Calculated properties

- Ga3P2As (P3m1), Ge dopant on a Ga site (Ge_Ga) (site 4 of 6), 1 of 18 replaced: r²SCAN+D3(BJ) (remark: doubtful) M_tot per cell 0.250 μB, largest local spin magnetic moment μ_spin 0.038 μB
- TiHf5C5N (P2/m), neutral N interstitial, 24-atom cell, from the pure elements: GGA-PBEsol formation energy E_f 2.96 eV
- tetragonal VIr, Sn dopant on an Ir site (Sn_Ir), 1 of 16 replaced: BEEF-vdW mean density of states in a window of roughly ±0.4 eV centred on EF 0.960 states/eV per atom
- U2Co2Sn (P4/mbm), (100) surface plane, 7.2 Å thin film: r2SCAN meta-GGA (remark: doubtful) workfunction 3.23 eV
- Zn4SbPN6 (Cm): GGA-PBEsol static relative permittivity 12.1
- Zr4Zn3Al (P4/mmm): r2SCAN meta-GGA lattice parameter a 3.124 angstrom, c 15.21 angstrom, density ρ 6.579 g/cm3, mean distance to the closest neighbouring atom 2.903 angstrom, shortest interatomic distance d_min 2.884 angstrom
- ZrTi3C2S2 (P3m1), (11-20) surface plane, 4.8 Å thin film: GGA-PBEsol mean distance to the closest neighbouring atom 2.168 angstrom, extent of the slab's atomic coordinates along the surface normal 3.850 angstrom, shortest interatomic distance d_min 2.020 angstrom
- HgZnS2 (Pmc21), Al substituting for Zn, 1 in 8: r2SCAN meta-GGA lattice parameter a 3.942 angstrom, b-axis lattice constant 6.997 angstrom, c 6.618 angstrom, average distance from the dopant site to its 4 nearest neighbors 2.284 angstrom, per-atom volume change ΔV/V0 1.194 %
- HfTiNi (Pnma): AM05 (remark: doubtful: it includes the strain energy of another functional's geometry) formation energy per atom -0.31 eV atom⁻¹
- Ti5VGa6 (Immm), (001) surface plane, 5.8 Å thin film: GGA-PBEsol workfunction 4.15 eV
- BaIrSO (P2_1/m): r2SCAN meta-GGA mean density of states in a window of roughly ±0.4 eV centred on EF 0.357 states/eV per atom
- Sc2Pt5Zn (Pbam): HSEsol mean density of states in a window of roughly ±0.4 eV centred on EF 0.108 states/eV per atom
- Hf4Ni4BiSb3 (Fmm2): r2SCAN meta-GGA (remark: doubtful: it includes the strain energy of another functional's geometry) formation energy per atom -0.43 eV atom⁻¹
- Hf2Ge (I4/mcm): r2SCAN meta-GGA mean density of states in a window of roughly ±0.4 eV centred on EF 0.376 states/eV per atom
- LaCuIn (P-62m), (10-10) surface plane, 19.3 Å thin film: AM05 (remark: doubtful: it includes the strain energy of another functional's geometry) E_surf 1.28 J m-2
- BaYPd2Ga2 (P-3m1), (11-20) surface, 6.8 Å film: GGA-PBEsol mean density of states in a window of roughly ±0.2 eV centred on EF 0.898 states/eV per atom